First-principles data

low-k OSG Si-O scission by 2 HF (aqueous, cluster model Si(CH3)3-OSiH3), with 3 extra waters treated explicitly, 1 mol L⁻¹ preassembled etchant, direct pathway involving no adduct by ωB97M-V/SMD//B3LYP-D4 (remark: this method missed its lab check) => Eel(reactant complex) − Eel(separated reactants) -27.0 kJ mol⁻¹, electronic energy of the transition state relative to the separated reactants (Si-F forms, Si-O breaks and 5 H transfers) 29.3 kJ/mol, electronic energy of the product complex relative to the isolated reactants -39.6 kJ mol⁻¹